DFT results

Q: What does DFT (LDA) give for Mg2Na2PAs (space group P4mm)?
A: The electron effective mass is 0.14 electron masses.

Task: estimate the DFT-HSE06 result for In3P2As (space group Imm2).
Answer: electron effective mass 0.06 electron masses

Q: What does DFT (LDA) give for CaPbSO6 (space group P312)?
A: The electron effective mass is 0.43 electron masses.

Q: What does DFT-HSE06 give for YRa2PO6 (space group Fm-3m)?
A: The electron effective mass is 1.20 electron masses.

Q: What does DFT-r2SCAN give for PbB2S4 (space group I422) (remark: doubtful)?
A: The electron effective mass is 1.16 electron masses.

Q: What does DFT-r2SCAN give for ZnSr2O2I2 (space group C2/m)?
A: The electron effective mass is 0.35 electron masses.

Q: What does DFT-PBEsol give for AlSb2O4Br (space group P4/mmm)?
A: The electron effective mass is 0.24 electron masses.

Task: estimate the rSCAN result for TaRbN2 (space group R-3m).
Answer: electron effective mass 0.47 electron masses

Task: estimate the mBJ result for AgLi2PO4 (space group I-42m).
Answer: electron effective mass 0.57 electron masses

Q: What does MS-PBEl give for PbCs2Cl4Br2 (space group I4/mmm)?
A: The electron effective mass is 0.72 electron masses.

Q: What does AM05 give for Al3Ag2LiO6 (space group C2/m)?
A: The electron effective mass is 0.58 electron masses.

Q: What does DFT-r2SCAN give for Y2Se2Te (space group P-3m1)?
A: The electron effective mass is 0.44 electron masses.

Q: What does DFT (LDA) give for In2Mg2O5 (space group R3m)?
A: The electron effective mass is 0.23 electron masses.

Q: What does DFT-PBEsol give for MgLiCsTe2 (space group I-4m2)?
A: The electron effective mass is 0.36 electron masses.

Task: estimate the DFT-r2SCAN result for HfZn3Mg3O8 (space group C2/m).
Answer: electron effective mass 0.29 electron masses

Task: estimate the DFT-PBEsol result for CdLiRbSe2 (space group I-4m2).
Answer: electron effective mass 0.17 electron masses

Q: What does vdW-DF3-opt1 give for Bi3SbSe2Te4 (space group R3m)?
A: The electron effective mass is 0.13 electron masses.

Q: What does DFT-HSE06 give for FrRbK2OBr2 (space group I4mm)?
A: The electron effective mass is 0.37 electron masses.

Task: estimate the LAK result for Ba3OS2 (space group P-3m1).
Answer: electron effective mass 0.49 electron masses

Task: estimate the r²SCAN+rVV10 result for Zn6SSe4Te (space group P3m1).
Answer: electron effective mass 0.14 electron masses

Task: estimate the optB88-vdW+U result for lithium zinc phosphate (space group I-4).
Answer: electron effective mass 0.52 electron masses

Task: estimate the DFT-r2SCAN result for CdLiCsO2 (space group P3m1).
Answer: electron effective mass 0.32 electron masses

Q: What does r²SCAN+D3(BJ) give for ZnN2F2 (space group C2/m)?
A: The electron effective mass is 0.78 electron masses.

Task: estimate the DFT (LDA) result for ScInN2 (space group Pmmm) (remark: doubtful).
Answer: electron effective mass 0.36 electron masses